Calculated properties

At the r²SCAN level, chlorine at the Σ9 (114)[1$\bar{1}$0] symmetric tilt grain boundary in fcc iridium (substituting on the most open Ir site, one solute atom per 1.25 nm²) (remark: this method missed its lab check) shows a ΔE$_{seg}$ (bulk Ir substitutional reference, negative = exothermic segregation) of -2.15 eV.